- Al5Rh2Ti (P2/m, no. 10): PBEsol formation energy -0.50 eV/atom
- CdCu2O4Zn (Cmmm, no. 65): r²SCAN formation energy -0.94 eV/atom